Simulation summary

1. orthorhombic MgB₁₂C₂(011) surface, 2 B termination above Mg: r2SCAN meta-GGA E_surf 3.26 J m⁻²
2. lead aluminate (PbAl₂O₄) (space group No. 40), (120) slab, half a plane of O termination above O and Al: r2SCAN meta-GGA E_surf 1.45 J m⁻²